Computed values

| formula | symmetry | functional | result |
|---|---|---|---|
| Ho2In | P63/mmc | r2SCAN | elastic tensor component C11 102 GPa; elastic tensor component C12 60.6 GPa; elastic tensor component C13 25.5 GPa; elastic tensor component C33 110 GPa; elastic tensor component C44 38.2 GPa |
| Pb2HgI4 | R-3m | r2SCAN+rVV10 shifted to the HSE06 gap | calculated absorption threshold measured from the band-gap energy 0.34 eV; threshold energy for direct absorption of 10 per micrometer 3.24 eV; direct optical absorption coefficient α at λ = 589 nm 0.00 per μm; ideal solar cell efficiency for a 0.5 μm thick absorber with direct absorption only 7.9 % |